Calculated properties

[SevenNet-l3i5 (machine-learned potential)] Ba2ScFeO6 (P4/mmm), P4/mmm order with 67% unlike pairs: configurational energy (Fm-3m ordering taken as zero) = -1.283 meV/atom
[EAM (force field)] tetragonal AlCu2Ti (P4/mmm), P4/mmm-ordered, unlike-pair fraction 33%: configurational energy (Fm-3m ordering taken as zero) = -39.76 meV/atom
[HISS] GdAg2In (Pm-3m) (remark: doubtful: it includes the strain energy of another functional's geometry): configurational energy (Fm-3m ordering taken as zero) = 186.3 meV/atom
[rMS-RPBEl] tetragonal TaZrK2N6 (P4/mmm), P4/mmm-ordered, unlike-pair fraction 67% (remark: doubtful: it includes the strain energy of another functional's geometry): configurational energy (Fm-3m ordering taken as zero) = 11.53 meV/atom
[DFT (PBEsol)] tetragonal ordered Ni3Si0.5Ge0.5 (P4/mmm), P4/mmm-ordered, unlike-pair fraction 67%: configurational energy (Fm-3m ordering taken as zero) = -3.510 meV/atom
[WC] cubic Al2CoRh (Pm-3m) (remark: doubtful: it includes the strain energy of another functional's geometry): configurational energy (Fm-3m ordering taken as zero) = -14.62 meV/atom
[WC] tetragonal PbScBa6O2 (P4/mmm), P4/mmm-ordered, unlike-pair fraction 33% (remark: doubtful: it includes the strain energy of another functional's geometry): configurational energy (Fm-3m ordering taken as zero) = 2.603 meV/atom
[revTPSS] tetragonal SnTiBa2O6 (P4/mmm), P4/mmm-ordered, unlike-pair fraction 33% (remark: doubtful: it includes the strain energy of another functional's geometry): configurational energy (Fm-3m ordering taken as zero) = 11.00 meV/atom
[HSE06 hybrid DFT] tetragonal In2PdRh (P4/mmm), P4/mmm-ordered, unlike-pair fraction 33% (remark: doubtful: it includes the strain energy of another functional's geometry): configurational energy (Fm-3m ordering taken as zero) = -33.26 meV/atom
[RPA@PBEsol] tetragonal GaMnCo2 (P4/mmm), P4/mmm-ordered, unlike-pair fraction 33% (remark: doubtful: it includes the strain energy of another functional's geometry): configurational energy (Fm-3m ordering taken as zero) = 57.77 meV/atom
[DFT-LDA] tetragonal ZrK2PoO6 (P4/mmm), P4/mmm-ordered, unlike-pair fraction 33% (remark: doubtful: it includes the strain energy of another functional's geometry): configurational energy (Fm-3m ordering taken as zero) = 61.37 meV/atom
[r2SCAN meta-GGA] tetragonal GaHgIr2 (P4/mmm) (remark: doubtful: two programs disagree under PBEsol): configurational energy (Fm-3m ordering taken as zero) = -183.4 meV/atom